crystal; case; method; remark; centre energy of the second-lowest minority-spin Ti d band in the conduction band relative to Ev [eV]; onset of the second-lowest minority-spin Ti-d level in the conduction band above E_VBM [eV]; top of the second-lowest minority-spin Ti d state within the conduction band, measured from the VBM [eV]; fractional occupancy of the second-lowest Ti d-derived level in the conduction band, minority spin [%]; Ti share of the second-lowest minority-spin Ti d level in the conduction band [%]
Zn2SnO4 (P4122) with Ti on 3.12% of the Zn sites (7.7×10²⁰ cm⁻³); periodic array of neutral dopants, site beside 6 O, at the undoped r2SCAN lattice, no spin-orbit coupling; LAK on r²SCAN geometries; not checked against measurements; 5.46; 5.32; 5.74; 0.0; 45